DFT results

tetragonal Ti$_{4}$Ag$_{7}$Au (I4mm)
functional: GGA-PBEsol
remark: doubtful: the cell and its end members may not have kept one structure
mixing energy relative to TiAg$_{2}$ and TiAu$_{2}$ in the P4/nmm structure: 17.30 meV per atom

Ti4Ag3Au5 (Imm2)
functional: OFR2
remark: doubtful: it includes the strain energy of another functional's geometry
mixing energy relative to TiAg$_{2}$ and TiAu$_{2}$ in the P4/nmm structure: -6.141 meV per atom